Computed values

polar orthorhombic HfO<sub>2</sub> (space group Pca2_1) with 9.38% of the cations replaced by Y and 9.38% by V, fully relaxed, one Hf<sub>26</sub>Y<sub>3</sub>V<sub>3</sub>O<sub>64</sub> SQS, uniform shift-across (SA) switching path through Pbcm, O passing through the cation planes | HSE06 on r2SCAN+rVV10 geometries | computed E<sub>gap</sub> (at the transition state): 3.20 eV
a Si dangling bond (backed by two N and one O) near the interface of Si2N2O on Si(001), 3.5 Å into the amorphous Si2N2O from interface 1, total charge 0, reaction: Si• + HF → Si-F + H | LC-ωPBE (remark: one path at one site in one model; an end point may not be fully relaxed; not checked against measurements) | reaction energy ΔE<sub>r</sub> with non-interacting reactants and non-interacting products: -0.75 eV
ferroelectric Pca2_1 Hf<sub>0.5</sub>Zr<sub>0.5</sub>O<sub>2</sub>(001) film sandwiched between W(110) electrodes under short-circuit conditions, 8 cation planes, ordered alloy, bcc W strained to fit the film, single-domain abrupt model, P vs cubic fluorite, top-interface electrode layer of Nb instead of W, P↓ away from the top | LDA on r2SCAN+rVV10 geometries (remark: not checked against measurements) | change in the top-interface n-type Schottky barrier height relative to the unmodified interface: -0.35 eV
the gas-phase oxidative addition NiCl2 + H2S → NiH(SH)Cl2 | ωB97M-V//ωB97X-D3(BJ) (remark: this method missed its lab check on transition metals' reaction enthalpies; spin-contaminated; a species has a lower, rearranged form) | H(products) − H(reactants) at 298 K: 186.8 kJ/mol | reaction Gibbs free energy (T = 100 °C, p = 1 bar): 233.3 kJ/mol | reaction Gibbs free energy (T = 200 °C, p = 1 bar): 245.5 kJ/mol | reaction Gibbs free energy (T = 300 °C, p = 1 bar): 257.5 kJ/mol | reaction Gibbs free energy (T = 400 °C, p = 1 bar): 269.2 kJ/mol
Sr/Si co-doped rocksalt GaN with 4.17% Sr and 4.17% Si on the cation sites, zero stress, one Ga<sub>44</sub>Sr<sub>2</sub>Si<sub>2</sub>N<sub>48</sub> special quasirandom structure (SQS) | r2SCAN+rVV10 (remark: this method missed its lab check) | ΔE relative to wurtzite: 847.8 meV per formula unit
wurtzite AlN (P63mc), O on N's site next to Ti on Al's site, in its lowest form at each charge | DFT (r2SCAN) (remark: not checked against measurements) | (+/0) thermodynamic transition level above the valence band edge: 3.51 eV | linear pressure coefficient of ε(+1/0) − E<sub>VBM</sub>: 10 meV/GPa | shift per unit pressure of the (+1/0) trap depth measured from the conduction band edge, E<sub>C</sub> − E<sub>T</sub>: 32 meV/GPa
non-crystalline GeSe, reaction Ge-Ge + CH3OH → Ge-OCH3 + H-Ge of one molecule with one Ge-Ge bond, minimum over the sampled bonds of this type | PBE0-D3(BJ) on r2SCAN+rVV10 geometries (remark: barely checked against measurements; a learned potential made the glass; probably about 0.2 eV too low, to judge by coupled cluster on molecules; a higher saddle may lie on the way) | barrier height ΔE‡ relative to the infinitely separated molecule and glass: 1.17 eV
N vacancy near the amorphous Al<sub>2</sub>O<sub>3</sub>/amorphous Si<sub>3</sub>N<sub>4</sub> interface, at a depth of 5.2 Å in amorphous Si<sub>3</sub>N<sub>4</sub> from interface 2, 3-fold coordinated by Si | hybrid DFT (HSE06) (remark: one site in one model) | net spin magnetic moment in charge state +2: 1 μ_B | d(Si–Si), shortest across the vacancy in the +2 charge state: 2.98 Å | highest Hirshfeld atomic spin density, on Si, q = +2: 0.35 μ_B
gaseous Ti(OH)F3 | ωB97X-D3(BJ) | μ: 2.52 D
Zn/Ge co-doped rocksalt AlN with 16.7% Zn and 16.7% Ge on the cation sites, zero stress, one Al<sub>32</sub>Zn<sub>8</sub>Ge<sub>8</sub>N<sub>48</sub> special quasirandom structure (SQS) | r2SCAN+rVV10 (remark: not checked against measurements) | lattice constant a: 4.104 Å
uncovered (111) face of aluminum, O atom (bonded to 3 Al of the surface) of reacted NO (split into N (on Al) and O (on Al)), surface concentration Γ = 0.91 nm⁻² | r2SCAN on r2SCAN+rVV10 geometries (remark: other products may be lower) | ground-state QTAIM charge of O: -1.76 e | final-state Bader charge of O, including the core-hole charge: -1.07 e | increase in the adsorbate's Bader electron population with the core hole (an overestimate of the charge transfer): 0.33
ZnTe (F-43m), Te-site N, q = -1, n<sub>def</sub> = 1 × 10²⁰ cm⁻³, no scattering by free carriers | HSE06 (partly with r2SCAN force constants) + T-matrix and Boltzmann transport (remark: the same calculation in r2SCAN missed its lab check on dopants that give free carriers) | phonon thermal conductivity at room temperature with the defect's mass mismatch but unchanged force constants: 14.5 W/m·K
bare θ-TaN(0001), ending in Ta, ordered monolayer of the phosphonic acid C4H11O3P (R-PO(OH)2 → RPO3H* + ½ H2, R = butyl), surface density 3.84 molecules per nm², 2 in each cell | rev-vdW-DF2 (remark: not checked against measurements; the uncoated surface has a lower, rebuilt form; a head's P has sunk onto the metal, so it's no plain phosphonate; a proton has passed between the heads, so the equation gives their average form) | average reaction energy per adsorbate (uncoated surface and gas as reference, negative = favourable): -3.60 eV | areal reaction energy ΔE/A (uncoated surface and gas as reference, ΔE < 0 favorable): -13.8 eV/nm²
short-circuited TiN(111)/Hf<sub>0.5</sub>Zr<sub>0.5</sub>O<sub>2</sub>(001)/TiN(111) capacitor with a polar Pca2_1 film and N-terminated electrodes, 8 cation layers, ordered alloy, rock-salt TiN pseudomorphic to the film, abrupt, single domain, P = 0 for cubic fluorite, 1/2 O vacancy per outermost top-interface cation, P pointing at the top interface | RPBE on r2SCAN+rVV10 geometries (remark: not checked against measurements; an electrode reconstructed; an electrode reconstructed in the reference capacitor; includes any change in the interface's reconstruction) | relative formation energy ΔE<sub>f</sub> (stoichiometric interface as zero, O<sub>2</sub> reservoir at 0 K, uncorrected): 1.62 eV per O removed
amorphous Ga-Zn oxide (Ga:Zn = 1:1), O atom (of a hydroxyl; neighbours Zn at 1.91 Å (which has 4 O), Zn at 1.99 Å (3 O); H at 0.969 Å; 0.97 Å from the defect) at interstitial H (charge -1; as a hydroxyl; nearest metals Zn at 2.5 Å, Zn at 2.6 Å, Zn at 3.0 Å, Ga at 3.0 Å and Zn at 3.2 Å) | DFT (r2SCAN) (remark: such values missed their lab check; a learned potential made the glass; metals trap two of the electrons) | ¹⁷O C_Q: -7.21 MHz | asymmetry parameter of the nuclear quadrupole interaction: 0.56
amorphous In-Zn oxide (In:Zn = 1:5), O atom (neighbours Zn at 1.92 Å (which has 3 O), Zn at 1.94 Å (4 O), In at 2.13 Å (6 O); 3.17 Å from the defect) at interstitial H (charge -1; as H on metal; nearest metals Zn at 1.7 Å, Zn at 1.7 Å, Zn at 1.7 Å, Zn at 3.3 Å and Zn at 3.4 Å) | HSE06 ΔSCF on r2SCAN geometries (remark: not checked against measurements; a learned potential made the glass; usually not the lowest form at this charge; without the cell's charged background, about 0.2 eV higher per unit of positive charge) | O 1s core-level binding energy shift relative to the O average in the defect-free film: -0.67 eV
monoclinic HfO2 (P21/c), Lu on Hf's site next to a vacancy of O, charge 0, spin 1/2, on the O site with 3 Hf at a mean 2.08 Å, about C1 symmetry, nucleus: Lu with 6 O at 2.13 to 2.27 Å, part of the defect, 4.05 Å from the atom with the most spin | r2SCAN on HSE06 geometries | spin density integrated over the atom's Voronoi cell: 0.154 electrons
single adatom of Au at a step of type A (square microfacet) on Hf(0001) | transition-state theory on RPBE with PBEsol's prefactor (remark: the same calculation in r2SCAN+rVV10 missed its lab check on barriers; the slab's magnetism may be an artefact; the prefactor is assumed, and may be tenfold off) | k<sub>ex</sub>,down per path (T = 25 °C): 8.5e-06 s⁻¹ | k<sub>ex</sub>,down per path (T = 100 °C): 0.024 s⁻¹ | k<sub>ex</sub>,down per path (T = 250 °C): 220 s⁻¹ | k<sub>ex</sub>,down per path (T = 400 °C): 33000 s⁻¹
O interstitial near the interface between HfO<sub>2</sub>/SiO<sub>2</sub> and Si<sub>0.5</sub>Ge<sub>0.5</sub>(001) strained to Si, 0.1 Å into amorphous SiO<sub>2</sub> from interface 1, the upper Si<sub>0.5</sub>Ge<sub>0.5</sub>(001) face against SiO<sub>2</sub>, bonded to 2 Si at charge 0 and to 2 Si at charge -2 | hybrid DFT (HSE06) (remark: one site in one model; the defect moves or rebonds away from this site) | net spin magnetic moment in charge state -1: 1 μ_B | nearest-neighbor distance of the O atom, to Si, charge state -1: 1.627 Å | net atomic charge on the O atom from IAO population analysis, charge state -1: -0.90 e | highest Hirshfeld atomic spin density, on Ge, q = -1: 0.20 μ_B
SiC (P6<sub>3</sub>mc), Nb_Si at the Si core of the basal-plane 90° Shockley partial dislocation, 4H polytype, Burgers vector 1/3⟨1-100⟩, line along ⟨11-20⟩, glide plane (0001), core structure: glide set, with the double-period reconstruction, one defect per 12.3 Å of line | HSE06 on r2SCAN geometries (remark: the same calculation in r2SCAN missed its lab check in Si) | E<sub>b</sub> to the dislocation (E<sub>b</sub> > 0 attractive), E<sub>F</sub> − E<sub>VBM</sub> = 0.6 eV: 1.00 eV | E<sub>b</sub> to the dislocation (E<sub>b</sub> > 0 attractive), E<sub>F</sub> − E<sub>VBM</sub> = 2.91 eV: 1.68 eV
the reaction WOF* → WF* + O* on Si-terminated tetragonal WSi2(112) precovered with 9.6 O per nm², 1.24 nm² cell | harmonic transition-state theory on RPBE//rev-vdW-DF2 (remark: the surface itself rearranges; the layer rearranges into a higher form than its reference, and a lower one may exist; the layer has a lower arrangement that the search missed; the barrier may be too high, as the path starts above the reactants' lowest state; the saddle has no imaginary mode on a rigid slab; the search may have missed a lower arrangement of the layer; may include a further rebuilding of the surface; the barrier may be too low, as DFT didn't follow the whole path) | log10 of the forward rate constant in s⁻¹ at 200 °C: -8.6 | log10 of the forward rate constant in s⁻¹ at 300 °C: -4.8 | log10 of the forward rate constant in s⁻¹ at 400 °C: -2.2
Si-terminated ZrSi<sub>2</sub>(021) with subsurface interstitial B, cell axes with c < a < b, B density 1.6 nm⁻², best site 2.58 to 5.16 Å into the slab | rev-vdW-DF2 (remark: this method missed its lab check on pure metals; metastable, as a structure with a displaced host atom lies lower) | ΔE<sub>abs</sub> for BH<sub>3</sub>(g) → B(abs) + 3/2 H<sub>2</sub>(g) (negative if exothermic): 0.79 eV | ΔE relative to on-surface B: 1.56 eV
GaN(0001) partially Cl-terminated, 3 Cl to every 4 top-layer Ga, one impact of a neutral 5 eV H atom, along the normal, aimed 0.1 Å from the highest Ga atom, closest distance of the line 1.78 Å to Cl 1.8 Å above the top and 1.85 Å to Cl 1.8 Å above the top, with the slab at 0 K, depths taken from the host's highest atom, positive beneath, negative above | r2SCAN molecular dynamics (remark: one trajectory, not a mean) | nearest-neighbor distance d<sub>NN</sub> of the projectile at 11.8 fs: 1.06 Å | nearest-neighbor distance d<sub>NN</sub> of the projectile at 14.4 fs: 1.71 Å | nearest-neighbor distance d<sub>NN</sub> of the projectile at 18.7 fs: 2.12 Å | nearest-neighbor distance d<sub>NN</sub> of the projectile at 20.9 fs: 2.16 Å | nearest-neighbor distance d<sub>NN</sub> of the projectile at 23 fs: 2.39 Å | nearest-neighbor distance d<sub>NN</sub> of the projectile at 27.2 fs: 3.19 Å
a-In-Ga-O (cation ratio In:Ga = 2:1), O atom (bonded to 4 In; 3.48 Å from the defect) at interstitial H (charge -1; as H on metal; nearest metals In at 1.8 Å, In at 1.9 Å, In at 2.9 Å, In at 3.0 Å and Ga at 3.7 Å) | LAK on r2SCAN geometries (remark: such values missed their lab check; a learned potential made the glass; usually not the lowest form at this charge) | ¹⁷O C_Q: 1.53 MHz
a-In-Ga-O (cation ratio In:Ga = 1:5), O atom (neighbours Ga at 1.83 Å (which has 5 O), Ga at 1.89 Å (4 O), Ga at 1.99 Å (6 O)), non-defective cell, melt-quench realization 2, spectrum broadened by 1 eV, photon energies calibrated using the experimental ZnO peak | LAK with a full core hole on r2SCAN geometries (remark: such values missed their lab check; a learned potential made the glass) | oxygen K-edge XAS onset (0.25 Mb cross-section threshold): 532.68 eV | intensity-weighted mean energy of the O K-edge absorption (528–548 eV): 539.08 eV | O K-edge XANES peak energy (peak 1 of 3): 534.5 eV | energy of the 2nd of 3 maxima in the oxygen K-edge X-ray absorption spectrum: 539.4 eV | O K-edge XANES peak position (peak 3 of 3): 544.0 eV
non-crystalline In–Ga–Zn oxide with [In]:[Ga]:[Zn] = 3:2:1, Ga atom (bonded to 4 O; 2.65 Å from the defect) at an O vacancy (charge +2; the missing O was bonded to 1 In, 2 Ga and 1 Zn; nearest metals In at 2.3 Å, Zn at 2.4 Å, Ga at 2.6 Å, Ga at 2.7 Å and Ga at 3.1 Å) | DFT (r2SCAN) (remark: such values missed their lab check; a learned potential made the glass) | ⁷¹Ga NMR quadrupolar coupling parameter C_Q: -21.4 MHz | asymmetry parameter of the nuclear quadrupole interaction: 0.76
CH<sub>3</sub>NCH<sub>2</sub>/Si-terminated Mo<sub>3</sub>Si(110) with an O precoverage of 11.8 nm⁻², in-plane cell area 1.35 nm² | rev-vdW-DF2 (remark: the surface itself rearranges; the layer rearranges into a higher form than its reference, and a lower one may exist; the layer has a lower arrangement that the search missed) | net adsorbate charge (Bader partitioning of the electron density): -1.20 e | change in surface work function after adsorption: -0.47 eV | highest harmonic wavenumber of the adsorbate: 3052 cm-1
non-crystalline In–Ga–Zn oxide with [In]:[Ga]:[Zn] = 3:1:1, Zn atom (bonded to 4 O; 2.23 Å from the defect) at an O vacancy holding one H (charge +1; as H on metal; the missing O was bonded to 3 In and 1 Zn; nearest metals In at 2.1 Å, In at 2.2 Å, Zn at 2.2 Å, In at 2.4 Å and Ga at 2.9 Å) | HSE06 on r2SCAN geometries (remark: such values missed their lab check; a learned potential made the glass) | ⁶⁷Zn quadrupolar coupling constant C_Q: -26.5 MHz
the gas-phase ligand exchange MoH2Cp2 + SiCl4 → MoHCp2Cl + SiHCl3 | transition-state theory with Eckart tunneling on ωB97M-V//ωB97X-D3(BJ) (remark: not checked against measurements) | common logarithm of the limiting high-pressure reaction probability per collision at 100 °C: -24.7 | common logarithm of the limiting high-pressure reaction probability per collision at 200 °C: -20.7 | common logarithm of the limiting high-pressure reaction probability per collision at 300 °C: -18.1 | common logarithm of the limiting high-pressure reaction probability per collision at 400 °C: -16.2
O(2×2)/Ru(0001) surface with hcp-site O at 1/4 ML coverage, surface Ru atom (bonded to 9 Ru, and to Cl of the adsorbate; 1.2 Å below the adsorbate-free surface's top heavy atom) beside intact adsorbed GeCl4, surface concentration Γ = 0.99 nm⁻² | r2SCAN ΔSCF on r2SCAN+rVV10 geometries (remark: its lab check passed, but had no case like this; at best metastable, as a reacted form is lower) | E<sub>B</sub>(Ru 3d5/2) (E<sub>F</sub> = 0, calibrated to one experimental line): 279.60 eV | Ru 3d5/2 relative binding energy (substrate line set to zero): -0.40 eV | Ru 3d5/2 core-level shift excluding final-state screening, relative to the same line of the substrate: -0.36 eV | Ru 3d5/2 XPS shift due to final-state effects, measured from the substrate's own peak: -0.04 eV
polar orthorhombic HfO<sub>2</sub> (space group Pca2_1) with 3.12% of the cations replaced by Y and 3.12% by P, mechanically free, single SQS configuration Hf<sub>30</sub>YPO<sub>64</sub>, uniform polarization flip, spacer layers turn polar and polar layers turn into spacers | DFT (PBEsol) (remark: not checked against measurements) | energy offset of the reversed-polarization state from the starting state, without dopant migration: 3.9 meV per formula unit | half the switched polarization along c: 44.5 μC/cm2
neutral Si–O bond hydrolysis in SiH<sub>2</sub>(GeH<sub>3</sub>)–OH (SiGe cluster model) in water, model with 3 extra explicit waters, reacting associatively in pure water | LC-ωPBE-D3(BJ)/SMD//B3LYP-D4 (remark: this method missed its lab check) | ΔG‡(25 °C, largest rise from reactants or any earlier minimum): 100.6 kJ/mol | lg(k/s⁻¹) per bond from Eyring theory in pure H2O at 25 °C: -4.8